Relaxed structures from a DFT study of P on Ga's site at the As core of the 30° Shockley partial in GaAs (F-43m)

They can include metastable forms and reference structures, such as a clean host or a free molecule. Learned potentials proposed many of the starting structures, and made any amorphous part.

The defect in the dipole's cell (As288Ga287P, charge -2), relaxed in r2SCAN:
576
Lattice="21.4436 -19.6645 0.9696 20.3312 19.6645 -0.8532 0 0 16.0337" pbc="T T T"
As 12.492 9.386 -0.374
Ga 28.729 10.256 -0.279
As 17.181 6.11 -0.193
As 24.153 6.127 -0.152
Ga 19.502 6.932 -0.157
Ga 26.458 6.95 -0.203
As 19.489 9.388 -0.165
As 26.433 9.401 -0.203
Ga 14.825 10.201 -0.24
Ga 21.807 10.211 -0.156
As 14.857 12.666 -0.209
Ga 24.214 3.674 -0.099
As 21.82 12.666 -0.118
Ga 17.19 13.482 -0.132
Ga 24.134 13.498 -0.142
As 24.18 15.949 -0.064
Ga 22.021 0.398 0.044
As 17.258 15.939 -0.044
Ga 19.593 16.774 -0.016
Ga 15.071 0.302 0.116
As 17.553 -3.682 0.218
Ga 26.861 -2.857 0.235
As 31.646 -3.586 0.393
Ga 12.985 -2.836 0.365
Ga 10.724 -6.196 0.482
Ga 31.626 -6.07 0.49
As 10.732 -3.792 0.507
As 8.404 -6.978 0.612
Ga 6.156 -2.852 0.745
Ga 34.003 -2.808 0.862
As 6.265 -0.398 0.903
Ga 4.001 0.412 0.958
As 41.228 -0.426 1.101
Ga 38.941 0.41 1.163
As 4.226 2.872 1.207
As 34.164 -0.365 1.282
Ga 6.587 3.662 1.276
As 6.643 6.129 1.362
Ga 34.49 3.751 1.508
As 34.528 6.192 1.539
Ga 8.998 6.888 1.512
As 11.406 2.722 1.649
Ga 11.328 10.241 1.603
As 32.19 2.998 1.676
As 13.679 6.102 1.705
Ga 29.909 7.008 1.675
As 29.893 9.445 1.699
Ga 13.698 3.632 1.766
As 27.623 6.14 1.792
Ga 16.002 6.927 1.794
As 15.998 9.389 1.778
As 22.961 9.388 1.845
Ga 18.323 10.206 1.835
Ga 25.271 10.208 1.81
As 25.268 12.654 1.846
As 18.422 2.844 1.899
As 25.381 2.858 1.908
Ga 20.73 3.664 1.914
Ga 27.678 3.684 1.85
As 20.674 6.118 1.856
Ga 22.986 6.936 1.852
As 18.344 12.665 1.874
Ga 20.667 13.488 1.895
As 9.486 -0.625 1.964
As 23.222 -0.419 2.047
As 30.044 -0.407 1.954
Ga 11.719 0.254 2.009
Ga 25.519 0.405 2.007
As 20.722 15.943 1.981
Ga 23.045 16.78 1.961
As 16.289 -0.432 2.131
Ga 18.569 0.393 2.076
As 18.733 -16.79 2.212
Ga 21.049 -15.962 2.178
As 21.045 -3.686 2.192
Ga 16.404 -2.877 2.239
Ga 23.354 -2.871 2.191
As 21.111 -13.505 2.254
Ga 16.501 -12.667 2.315
Ga 23.433 -12.688 2.26
As 16.504 -10.22 2.339
As 23.453 -10.229 2.29
Ga 18.813 -9.404 2.295
Ga 25.778 -9.417 2.328
As 18.791 -6.953 2.278
As 25.77 -6.958 2.304
Ga 21.101 -6.138 2.26
As 14.126 -3.729 2.335
As 28.054 -3.678 2.282
Ga 30.374 -2.82 2.318
Ga 14.162 -6.161 2.371
Ga 28.095 -6.136 2.372
Ga 32.171 0.657 2.377
As 30.456 -10.285 2.461
Ga 11.876 -9.418 2.466
As 11.86 -6.981 2.489
As 32.795 -6.942 2.528
Ga 9.553 -2.939 2.505
Ga 7.239 -6.185 2.635
As 7.259 -3.758 2.704
Ga 35.137 -6.156 2.753
As 35.194 -3.696 2.842
Ga 37.552 -2.893 2.938
Ga 7.551 0.377 2.936
As 2.852 -0.419 2.962
Ga 0.569 0.414 3.031
As 37.792 -0.438 3.148
Ga 35.51 0.366 3.246
As 7.775 2.829 3.286
As 35.617 2.856 3.462
Ga 10.157 3.557 3.555
As 10.164 6.053 3.562
Ga 33.379 6.998 3.563
As 12.495 9.397 3.637
Ga 31.084 3.852 3.691
As 31.05 6.266 3.683
Ga 12.486 6.917 3.678
Ga 28.739 10.229 3.728
As 14.915 2.827 3.819
As 28.841 2.864 3.842
As 17.184 6.113 3.816
Ga 26.463 6.951 3.803
As 19.488 9.388 3.842
As 26.433 9.399 3.803
Ga 14.825 10.213 3.768
As 14.85 12.678 3.802
As 21.914 2.851 3.928
Ga 17.233 3.655 3.881
Ga 24.215 3.671 3.906
As 24.157 6.125 3.853
Ga 19.503 6.931 3.853
Ga 21.806 10.208 3.853
As 21.817 12.664 3.89
Ga 17.183 13.485 3.881
Ga 24.132 13.488 3.865
As 24.175 15.944 3.945
Ga 22.065 0.4 4.045
Ga 28.913 0.383 3.979
As 17.239 15.942 3.976
Ga 19.571 16.774 3.997
As 19.78 -0.423 4.067
As 26.628 -0.419 4.056
Ga 15.06 0.375 4.099
As 22.187 -16.786 4.176
Ga 17.58 -15.964 4.234
Ga 24.519 -15.96 4.182
As 17.59 -3.7 4.231
As 24.532 -3.691 4.22
Ga 19.884 -2.874 4.193
Ga 26.849 -2.864 4.25
As 12.758 -0.46 4.151
As 17.641 -13.504 4.303
As 24.59 -13.501 4.266
Ga 19.953 -12.684 4.266
Ga 26.926 -12.691 4.323
As 19.967 -10.227 4.296
As 26.953 -10.226 4.345
Ga 22.284 -9.411 4.29
As 22.268 -6.956 4.273
Ga 17.636 -6.147 4.29
Ga 24.587 -6.144 4.293
Ga 12.951 -2.897 4.321
As 13.049 -10.234 4.439
Ga 15.354 -9.417 4.362
Ga 29.292 -9.42 4.439
As 15.338 -6.978 4.354
As 29.302 -6.941 4.397
As 31.662 -3.585 4.396
Ga 10.695 -6.163 4.51
Ga 31.632 -6.07 4.492
As 10.661 -3.717 4.532
As 8.395 -6.997 4.617
Ga 6.165 -2.904 4.74
Ga 34.044 -2.846 4.853
As 6.323 -0.439 4.897
Ga 32.257 0.653 4.861
Ga 4.039 0.414 4.97
As 41.161 -0.425 5.128
Ga 38.873 0.411 5.203
As 4.239 2.875 5.209
As 34.379 -0.431 5.276
Ga 6.595 3.682 5.267
As 6.642 6.144 5.366
Ga 34.512 3.756 5.487
As 34.536 6.196 5.547
Ga 8.988 6.923 5.524
As 32.228 2.978 5.64
Ga 11.328 10.253 5.611
As 11.374 2.771 5.663
As 13.672 6.101 5.715
Ga 29.904 7.008 5.716
As 29.894 9.441 5.723
Ga 13.711 3.629 5.782
Ga 27.669 3.686 5.829
As 27.617 6.14 5.802
Ga 16.002 6.926 5.801
As 15.996 9.388 5.784
Ga 18.323 10.203 5.843
Ga 25.272 10.201 5.819
As 30.244 -0.349 5.948
As 18.436 2.851 5.904
As 25.374 2.856 5.918
Ga 20.743 3.668 5.921
As 20.681 6.121 5.864
Ga 22.992 6.935 5.857
As 22.962 9.387 5.853
As 25.263 12.648 5.857
As 18.344 12.66 5.88
Ga 20.665 13.484 5.902
Ga 18.608 0.4 6.045
Ga 25.484 0.402 6.05
As 20.716 15.94 5.983
Ga 23.033 16.779 5.964
As 16.33 -0.429 6.071
As 23.197 -0.423 6.08
As 18.715 -16.789 6.224
Ga 21.033 -15.959 6.189
As 21.046 -3.689 6.214
Ga 16.422 -2.88 6.223
Ga 23.354 -2.874 6.208
Ga 11.612 0.353 6.175
As 21.104 -13.502 6.262
Ga 16.507 -12.666 6.327
Ga 23.426 -12.68 6.268
As 23.453 -10.222 6.297
Ga 18.816 -9.406 6.31
Ga 25.78 -9.406 6.336
As 18.793 -6.955 6.3
As 25.778 -6.946 6.311
Ga 21.103 -6.141 6.276
As 14.138 -3.726 6.302
As 28.077 -3.658 6.283
Ga 30.404 -2.783 6.315
As 16.507 -10.218 6.361
Ga 14.174 -6.17 6.359
Ga 28.107 -6.12 6.372
As 30.452 -10.261 6.473
Ga 11.886 -9.452 6.456
As 11.881 -7.022 6.46
As 32.792 -6.933 6.539
Ga 7.237 -6.21 6.643
Ga 9.539 -3.025 6.617
As 7.232 -3.775 6.73
Ga 35.133 -6.149 6.773
As 35.179 -3.689 6.879
As 2.84 -0.419 6.944
Ga 37.531 -2.879 6.96
Ga 0.564 0.418 7.011
Ga 7.338 0.415 6.971
As 9.516 -0.63 7.216
As 37.708 -0.419 7.204
Ga 35.414 0.444 7.336
As 7.752 2.846 7.289
As 35.6 2.903 7.484
Ga 10.148 3.596 7.582
As 10.15 6.083 7.571
Ga 33.377 6.993 7.576
As 12.495 9.406 7.643
Ga 31.086 3.733 7.679
As 31.071 6.184 7.685
Ga 12.484 6.929 7.685
Ga 28.73 10.232 7.739
As 14.946 2.845 7.827
As 28.813 2.888 7.841
As 17.195 6.129 7.822
Ga 26.458 6.942 7.815
As 26.431 9.392 7.814
Ga 14.83 10.212 7.776
As 14.858 12.674 7.809
Ga 29.002 0.443 7.914
As 21.913 2.851 7.941
Ga 17.255 3.675 7.885
Ga 24.216 3.672 7.918
As 24.152 6.124 7.865
Ga 19.514 6.939 7.861
As 19.491 9.393 7.852
Ga 21.808 10.209 7.862
As 21.812 12.663 7.9
Ga 17.191 13.485 7.887
Ga 24.125 13.483 7.876
As 12.976 -0.469 8.048
As 26.703 -0.409 8.035
As 17.253 15.941 7.975
As 24.147 15.935 7.951
Ga 19.586 16.775 8.007
As 19.728 -0.418 8.093
Ga 15.215 0.404 8.06
Ga 22.026 0.398 8.069
As 22.186 -16.784 8.177
Ga 24.517 -15.956 8.183
As 17.568 -3.686 8.246
As 24.546 -3.684 8.229
Ga 19.87 -2.869 8.204
Ga 17.581 -15.96 8.252
As 17.642 -13.503 8.317
As 24.585 -13.498 8.269
Ga 19.954 -12.685 8.279
Ga 26.919 -12.687 8.329
As 19.974 -10.229 8.307
Ga 22.29 -9.411 8.302
As 22.277 -6.956 8.284
Ga 17.624 -6.138 8.303
Ga 24.597 -6.14 8.302
Ga 12.995 -2.92 8.305
Ga 26.864 -2.858 8.252
As 26.951 -10.223 8.353
Ga 15.342 -9.404 8.376
Ga 29.283 -9.399 8.444
As 15.317 -6.952 8.375
As 29.295 -6.927 8.407
As 31.646 -3.583 8.409
As 13.036 -10.227 8.461
Ga 10.74 -6.297 8.498
Ga 31.627 -6.066 8.505
As 10.763 -3.89 8.502
As 8.4 -7.003 8.624
Ga 6.115 -2.896 8.752
Ga 34.004 -2.807 8.878
As 6.153 -0.426 8.916
Ga 3.913 0.436 8.995
As 41.21 -0.426 9.132
Ga 38.928 0.41 9.187
As 4.216 2.885 9.218
As 34.166 -0.364 9.299
Ga 6.578 3.685 9.282
As 6.632 6.149 9.373
Ga 34.491 3.749 9.529
Ga 8.97 6.959 9.523
As 11.416 2.821 9.642
As 34.53 6.19 9.563
Ga 11.331 10.254 9.622
As 32.191 2.998 9.696
As 13.689 6.135 9.718
Ga 29.911 7.007 9.696
As 29.896 9.446 9.723
As 9.602 -0.595 9.751
Ga 13.727 3.677 9.775
As 27.624 6.141 9.812
Ga 16.017 6.943 9.81
As 16.004 9.402 9.795
Ga 25.278 10.213 9.827
As 18.432 2.854 9.917
As 25.382 2.858 9.927
Ga 20.742 3.669 9.932
Ga 27.679 3.684 9.869
As 20.679 6.123 9.876
Ga 22.992 6.94 9.87
As 22.967 9.393 9.863
Ga 18.329 10.213 9.854
As 18.347 12.67 9.893
As 25.276 12.663 9.861
Ga 20.669 13.49 9.917
As 30.046 -0.406 9.973
Ga 11.806 0.398 9.966
Ga 25.521 0.405 10.027
As 20.721 15.944 10.001
Ga 23.043 16.779 9.988
As 16.253 -0.411 10.147
As 23.222 -0.419 10.07
Ga 18.559 0.403 10.092
As 18.729 -16.79 10.231
Ga 21.043 -15.96 10.199
As 21.049 -3.687 10.216
Ga 16.407 -2.863 10.248
Ga 23.358 -2.871 10.212
As 21.109 -13.504 10.273
Ga 16.502 -12.668 10.336
Ga 23.431 -12.686 10.281
As 23.454 -10.228 10.309
Ga 18.816 -9.406 10.315
Ga 25.779 -9.413 10.349
As 18.795 -6.954 10.302
As 25.771 -6.956 10.324
Ga 21.106 -6.139 10.28
As 28.056 -3.678 10.301
Ga 30.376 -2.82 10.336
As 16.507 -10.219 10.364
Ga 14.155 -6.128 10.389
Ga 28.097 -6.135 10.39
As 14.106 -3.664 10.356
Ga 9.579 -2.98 10.43
Ga 32.173 0.657 10.396
As 30.444 -10.236 10.475
Ga 11.884 -9.43 10.493
As 11.869 -6.992 10.525
As 32.797 -6.933 10.546
Ga 7.252 -6.182 10.645
As 7.27 -3.742 10.701
Ga 35.139 -6.151 10.772
Ga 7.53 0.414 10.799
As 35.194 -3.693 10.862
Ga 37.551 -2.892 10.96
As 2.837 -0.422 11.005
Ga 0.556 0.416 11.06
As 37.788 -0.438 11.174
Ga 35.508 0.366 11.269
As 7.791 2.843 11.264
As 35.617 2.855 11.483
Ga 10.143 3.67 11.535
As 10.148 6.134 11.549
Ga 33.381 7.002 11.587
Ga 31.085 3.854 11.71
As 31.052 6.268 11.703
Ga 12.489 6.93 11.696
As 12.499 9.407 11.656
Ga 28.742 10.248 11.748
As 14.935 2.87 11.827
As 17.19 6.127 11.834
Ga 26.466 6.96 11.822
As 26.439 9.411 11.822
Ga 14.829 10.217 11.789
As 14.852 12.681 11.821
As 21.914 2.855 11.949
As 28.842 2.866 11.861
Ga 17.259 3.675 11.902
Ga 24.216 3.675 11.925
As 24.161 6.13 11.873
Ga 19.511 6.941 11.873
As 19.495 9.396 11.86
Ga 21.814 10.217 11.872
As 21.83 12.672 11.908
Ga 17.186 13.487 11.901
Ga 24.148 13.501 11.886
Ga 28.915 0.384 11.997
As 17.243 15.943 11.996
As 24.207 15.954 11.957
Ga 19.576 16.774 12.021
As 12.718 -0.367 12.111
As 19.757 -0.418 12.087
As 26.63 -0.42 12.075
Ga 22.051 0.402 12.061
As 22.188 -16.785 12.194
Ga 24.522 -15.959 12.207
As 17.576 -3.688 12.247
As 24.534 -3.691 12.24
Ga 19.875 -2.869 12.208
Ga 15.077 0.446 12.151
Ga 17.58 -15.965 12.254
As 17.643 -13.506 12.322
As 24.589 -13.501 12.286
Ga 19.954 -12.685 12.287
Ga 26.925 -12.692 12.348
As 19.97 -10.228 12.316
Ga 22.287 -9.412 12.31
As 22.271 -6.957 12.293
Ga 17.63 -6.137 12.305
Ga 24.59 -6.145 12.314
Ga 26.851 -2.865 12.27
As 26.954 -10.227 12.366
Ga 15.35 -9.4 12.376
As 15.327 -6.953 12.371
As 29.301 -6.934 12.421
As 31.662 -3.584 12.416
Ga 12.909 -2.858 12.367
As 13.05 -10.228 12.47
Ga 29.288 -9.411 12.468
Ga 10.685 -6.119 12.515
Ga 31.632 -6.068 12.514
As 10.627 -3.652 12.527
As 8.395 -6.97 12.639
Ga 6.201 -2.875 12.761
Ga 34.043 -2.846 12.873
As 6.438 -0.422 12.865
P 10.709 0.571 12.944
Ga 32.257 0.653 12.88
Ga 4.12 0.408 12.962
As 41.162 -0.426 13.157
Ga 38.875 0.412 13.227
As 4.258 2.87 13.222
As 34.377 -0.432 13.297
Ga 6.616 3.655 13.294
As 6.653 6.126 13.379
Ga 34.512 3.756 13.506
As 11.305 2.772 13.557
As 34.537 6.196 13.567
Ga 8.993 6.916 13.558
Ga 11.329 10.249 13.634
As 32.228 2.978 13.658
As 13.645 6.057 13.732
Ga 29.905 7.021 13.733
As 29.893 9.456 13.742
Ga 13.719 3.566 13.818
Ga 27.67 3.691 13.846
As 27.619 6.147 13.819
Ga 15.983 6.902 13.822
As 15.989 9.372 13.802
Ga 25.286 10.231 13.839
As 18.432 2.852 13.928
As 25.375 2.859 13.936
Ga 20.74 3.671 13.942
As 20.683 6.126 13.883
Ga 22.996 6.946 13.876
As 22.974 9.401 13.871
Ga 18.318 10.196 13.861
As 18.347 12.656 13.897
As 25.294 12.684 13.877
Ga 20.671 13.485 13.92
As 30.244 -0.35 13.966
As 20.735 15.942 13.998
Ga 23.06 16.782 13.981
As 16.279 -0.414 14.129
As 23.192 -0.422 14.091
Ga 18.57 0.399 14.067
Ga 25.481 0.405 14.063
As 18.72 -16.789 14.243
Ga 21.039 -15.96 14.21
As 21.04 -3.686 14.227
Ga 16.386 -2.868 14.23
Ga 23.349 -2.872 14.223
As 21.107 -13.503 14.282
Ga 16.507 -12.662 14.34
Ga 23.43 -12.682 14.291
As 23.455 -10.224 14.317
Ga 18.814 -9.402 14.324
As 18.789 -6.951 14.313
As 25.779 -6.949 14.331
Ga 21.099 -6.138 14.29
As 28.078 -3.659 14.305
Ga 30.404 -2.784 14.335
As 16.506 -10.214 14.37
Ga 25.783 -9.41 14.359
Ga 14.157 -6.13 14.373
Ga 28.108 -6.122 14.398
As 14.098 -3.686 14.351
As 30.453 -10.266 14.498
Ga 11.877 -9.411 14.473
As 11.861 -6.971 14.479
As 32.793 -6.936 14.559
Ga 9.607 -2.763 14.627
Ga 7.27 -6.128 14.671
Ga 35.133 -6.151 14.792
As 7.315 -3.682 14.751
As 35.179 -3.691 14.897
As 2.896 -0.418 14.942
Ga 37.532 -2.881 14.978
As 9.95 -0.342 15.049
Ga 7.587 0.325 14.973
Ga 0.607 0.414 15.019
As 37.708 -0.42 15.224
As 7.741 2.803 15.319
Ga 35.414 0.444 15.355
As 35.602 2.902 15.501
Ga 10.124 3.477 15.622
As 10.168 6.003 15.573
Ga 33.373 7.004 15.588
Ga 31.085 3.736 15.694
As 31.071 6.187 15.699
Ga 12.476 6.903 15.709
Ga 29 0.444 15.929
As 14.922 2.779 15.864
As 28.813 2.889 15.857
Ga 17.221 3.65 15.906
As 12.823 -0.471 16.005
As 26.701 -0.408 16.048
As 21.911 2.851 15.959
As 19.724 -0.417 16.101
As 22.201 -16.787 16.193
Ga 24.536 -15.965 16.204
As 24.543 -3.684 16.243
Ga 19.856 -2.869 16.216
Ga 17.582 -15.959 16.267
As 17.642 -13.502 16.331
As 24.595 -13.505 16.286
Ga 19.954 -12.683 16.295
Ga 26.933 -12.705 16.348
As 19.972 -10.227 16.322
Ga 22.288 -9.41 16.318
As 22.274 -6.954 16.298
Ga 17.615 -6.132 16.313
Ga 24.594 -6.139 16.318
As 26.956 -10.236 16.371
Ga 15.339 -9.401 16.382
As 15.311 -6.954 16.376
As 29.297 -6.939 16.43
As 13.03 -10.214 16.469
Ga 29.289 -9.416 16.474
